First-principles data

According to r²SCAN molecular dynamics, the recoil ejection of S from the surface of rearranged form of bare monoclinic HfO2(001), then modified (O replaced by S: 11.4 per nm²) (kick along the outward normal to the S atom, which has 6 S-Hf bonds to the surface and lies 1.84 Å below the highest atom, 1.06 nm² cell at 0 K, one trajectory after a recoil of 10.09 eV) has a restoring force on S at 6.99 fs of 1.93 eV/Å, a restoring force on S at 14.35 fs of 3.04 eV/Å, a restoring force on S at 21.02 fs of 3.76 eV/Å, a restoring force on S at 30.2 fs of 3.62 eV/Å, a restoring force on S at 41.37 fs of 3.04 eV/Å and a restoring force on S at 52.92 fs of 1.95 eV/Å.